## La2CuCoO6 (No. 14)
r2SCAN+U results
electrons per atom (filled shells, La 5d): 1.1
band centre from the valence band top (filled shells, La 5d): -3.09 eV
electrons per atom (filled shells, La 4f): 0.2
band centre from the valence band top (filled shells, La 4f): -2.20 eV
electrons per atom (filled shells, Cu 3d): 9.0
band centre from the valence band top (filled shells, Cu 3d): -4.67 eV